Computed values

| crystal | system | method | remark | result |
|---|---|---|---|---|
| gas-phase protolysis TaH3Cp2 + HBr → TaH2Cp2Br + H2 | - | PW6B95-D3(BJ)//ωB97X-D3(BJ) | the same calculation in ωB97M-V missed its lab check on activation energies | activation enthalpy at 298 K (from separated reactants, singlet path) 40.0 kJ/mol |
| gas-phase abstraction Rh(MeCp)(chd) + Br → Rh(cyclo[C(CH2)CHCHCHCH])(chd) + HBr | chd: 1,3-cyclohexadiene | PW6B95-D3(BJ)//ωB97X-D3(BJ) | the same calculation in ωB97M-V missed its lab check on activation energies; the saddle lies below the separated products | activation enthalpy at 298 K (from separated reactants, doublet path) -19.1 kJ/mol |
| the gas-phase protolysis Rh(EtCp)(CO)2 + CH3OH → Rh(CH3O)(CO)2 + EtCpH | EtCpH: 1-ethylcyclopentadiene | PW6B95-D3(BJ)//ωB97X-D3(BJ) | the same calculation in ωB97M-V missed its lab check on activation energies; the saddle lies below the separated products | activation enthalpy at 298 K (from separated reactants, singlet path) 105.9 kJ/mol |
| SiH2I2 + CH3C(O)OH → SiHI2OC(CH3)(O) + H2 (gas-phase protonolysis) | - | r2SCAN-D4//ωB97X-D3(BJ) | the same calculation in ωB97M-V missed its lab check on activation energies | activation enthalpy at 298 K (from separated reactants, singlet path) 50.0 kJ/mol |
| the gas-phase protolysis Ta(CH3)2(NH2)Cl2 + NH3 → Ta(CH3)(NH2)2Cl2 + CH4 | - | PW6B95-D3(BJ)//ωB97X-D3(BJ) | the same calculation in ωB97M-V missed its lab check on activation energies | activation enthalpy at 298 K (from separated reactants, singlet path) 53.4 kJ/mol |
| Pt(CH3)2(CO)2 + HBr → Pt(CH3)Br(CO)2 + CH4 (gas-phase protonolysis) | - | PBE0-D3(BJ)//ωB97X-D3(BJ) | the same calculation in ωB97M-V missed its lab check on activation energies | activation enthalpy at 298 K (from separated reactants, singlet path) 54.4 kJ/mol |
| vapor-phase conversion of HfI4 to Hf(CH3CH(CH3)O)I3 by protonolysis with CH3CH(CH3)OH (byproduct HI) | - | ωB97M-V//ωB97X-D3(BJ) | this method missed its lab check on activation energies | activation enthalpy at 298 K (from separated reactants, singlet path) -8.7 kJ/mol |
| the gas-phase ligand exchange ZrF4 + SiH(CH3)3 → ZrHF3 + SiF(CH3)3 | - | PW6B95-D3(BJ)//ωB97X-D3(BJ) | not checked against measurements | activation enthalpy at 298 K (from separated reactants, singlet path) 73.6 kJ/mol |
| InH2Cl + H2 → InH3 + HCl (gas-phase protonolysis) | - | ωB97M-V//ωB97X-D3(BJ) | this method missed its lab check on activation energies | activation enthalpy at 298 K (from separated reactants, singlet path) 121.3 kJ/mol |
| the gas-phase protolysis TiF4 + HBr → TiBrF3 + HF | - | ωB97M-V//ωB97X-D3(BJ) | this method missed its lab check on activation energies | activation enthalpy at 298 K (from separated reactants, singlet path) 53.2 kJ/mol |
| the gas-phase ligand exchange IrCl3 + SiH3N(CH3)2 → Ir(N(CH3)2)Cl2 + SiH3Cl | - | r2SCAN-D4//ωB97X-D3(BJ) | not checked against measurements; strong spin-orbit coupling is left out | activation enthalpy at 298 K (from separated reactants, singlet path) -43.6 kJ/mol |
| the gas-phase ligand exchange TaBr5 + SiH(CH3)3 → TaHBr4 + SiBr(CH3)3 | - | PW6B95-D3(BJ)//ωB97X-D3(BJ) | not checked against measurements | activation enthalpy at 298 K (from separated reactants, singlet path) 36.3 kJ/mol |